Computed values

According to DFT (r2SCAN), Sc2VMoC4 [P63/mmc] has a logarithmic mean energy of the phonons that couple in r2SCAN of 25.2 meV, a London penetration depth without defects in r2SCAN of 74 nm, a coherence length without defects in r2SCAN of 29 nm, a spread of the superconducting gap over the Fermi surface in r2SCAN of 73 % and a product of λ and the phonons' mean square energy in r2SCAN of 1393 meV².

According to DFT (r2SCAN), Zr$_2$Nb$_5$Pb [#123] has a logarithmic mean energy of the phonons that couple in r2SCAN of 11.5 meV, a London penetration depth without defects in r2SCAN of 55 nm, a coherence length without defects in r2SCAN of 32 nm, a spread of the superconducting gap over the Fermi surface in r2SCAN of 54 %, a product of λ and the phonons' mean square energy in r2SCAN of 243 meV² and a depairing current density without defects of 104 MA/cm².